First-principles data

Q: What does r2SCAN+rVV10 give for an antipolar o-ZrO2 (001) film (Pbca, freestanding, 8 cation layers thick) (clean slab, indexed to a 10.1 × 5.3 × 5.1 Å bulk cell) (remark: the same calculation in HSE06 missed its lab check; the k-mesh can miss a band edge)?
A: The ionisation energy (from the bulk band edge, mean of both faces) is 7.21 eV.